Q: What does HISS give for interstitial Cu in alpha-quartz SiO2 [P3221] (net spin 1 μB at charge 0 and 0 μB at charge -1, in a metastable form at charge -1) (remark: one charge is never the lowest (negative U); such values missed their lab check)?
A: The energy released on relaxing charge state 0 from the equilibrium geometry of charge state -1 to its own is 1.59 eV, the mean number of phonons emitted (Huang–Rhys factor) on relaxing in charge state 0 from the charge -1 geometry is 45, the ħΩ (charge 0, 0/-1 configuration coordinate) is 30 meV, the energy released on relaxing charge state -1 from the equilibrium geometry of charge state 0 to its own is 1.70 eV, the mean number of phonons emitted (Huang–Rhys factor) on relaxing in charge state -1 from the charge 0 geometry is 43 and the ħΩ (charge -1, 0/-1 configuration coordinate) is 34 meV.

Q: What does DD-r2SCAN give for As_Ga in wurtzite gallium(III) nitride (net spin moment: 1 μB for charge +1, 0 μB for charge 0) (remark: one charge is never the lowest (negative U); such values missed their lab check)?
A: The energy released on relaxing charge state +1 from the equilibrium geometry of charge state 0 to its own is 1.36 eV, the mean number of phonons emitted (Huang–Rhys factor) on relaxing in charge state +1 from the charge 0 geometry is 40, the ħΩ (charge +1, +1/0 configuration coordinate) is 32 meV, the energy released on relaxing charge state 0 from the equilibrium geometry of charge state +1 to its own is 1.03 eV, the mean number of phonons emitted (Huang–Rhys factor) on relaxing in charge state 0 from the charge +1 geometry is 26 and the ħΩ (charge 0, +1/0 configuration coordinate) is 36 meV.

Q: What does HISS give for Ag_i in monoclinic hafnia [P2_1/c] (net spin moment: 1 μB for charge +2, 0 μB for charge +1) (remark: such values missed their lab check)?
A: The energy released on relaxing charge state +2 from the equilibrium geometry of charge state +1 to its own is 1.59 eV and the energy released on relaxing charge state +1 from the equilibrium geometry of charge state +2 to its own is 1.61 eV.

Task: estimate the r²SCAN result for As on N's site in β-Si3N4 [P63/m] (on the N site with 3 Si neighbours at a mean 1.74 Å, net spin 1 μB at charge -1 and 0 μB at charge -2, in a metastable form at charge -1) (remark: one charge is never the lowest (negative U); such values missed their lab check).
Answer: energy released on relaxing charge state -1 from the equilibrium geometry of charge state -2 to its own 0.79 eV, mean number of phonons emitted (Huang–Rhys factor) on relaxing in charge state -1 from the charge -2 geometry 18, ħΩ (charge -1, -1/-2 configuration coordinate) 36 meV, energy released on relaxing charge state -2 from the equilibrium geometry of charge state -1 to its own 0.95 eV, mean number of phonons emitted (Huang–Rhys factor) on relaxing in charge state -2 from the charge -1 geometry 20 and ħΩ (charge -2, -1/-2 configuration coordinate) 40 meV

Q: What does HISS give for the Sb_Si–Va_Si complex in c-silicon (net spin moment: 0 μB for charge +1, 1 μB for charge 0) (remark: the spin is unsure; such values missed their lab check)?
A: The energy released on relaxing charge state +1 from the equilibrium geometry of charge state 0 to its own is 0.15 eV, the mean number of phonons emitted (Huang–Rhys factor) on relaxing in charge state +1 from the charge 0 geometry is 7.1, the ħΩ (charge +1, +1/0 configuration coordinate) is 22 meV, the energy released on relaxing charge state 0 from the equilibrium geometry of charge state +1 to its own is 0.16 eV, the mean number of phonons emitted (Huang–Rhys factor) on relaxing in charge state 0 from the charge +1 geometry is 7.2 and the ħΩ (charge 0, +1/0 configuration coordinate) is 23 meV.

Q: What does DD-r2SCAN give for S on C's site in 4H-SiC [P63mc] (on the hexagonal site of C, net spin 1 μB at charge +1 and 0 μB at charge 0) (remark: such values missed their lab check)?
A: The energy released on relaxing charge state +1 from the equilibrium geometry of charge state 0 to its own is 0.61 eV, the mean number of phonons emitted (Huang–Rhys factor) on relaxing in charge state +1 from the charge 0 geometry is 11, the ħΩ (charge +1, +1/0 configuration coordinate) is 53 meV, the energy released on relaxing charge state 0 from the equilibrium geometry of charge state +1 to its own is 0.41 eV, the mean number of phonons emitted (Huang–Rhys factor) on relaxing in charge state 0 from the charge +1 geometry is 6.6 and the ħΩ (charge 0, +1/0 configuration coordinate) is 54 meV.

Task: estimate the DD-r2SCAN result for S_O in monoclinic zirconium dioxide (O site in a shell of 3 Zr, mean radius 2.09 Å, charge states +6 and +5 with net moments of 0 μB and 1 μB respectively, the +5 state being metastable) (remark: it has rearranged away from the named sites; one charge is never the lowest (negative U); an unsure charge correction; from an extrapolated curve; such values missed their lab check).
Answer: energy released on relaxing charge state +5 from the equilibrium geometry of charge state +6 to its own 0.85 eV and mean number of phonons emitted (Huang–Rhys factor) on relaxing in charge state +5 from the charge +6 geometry 18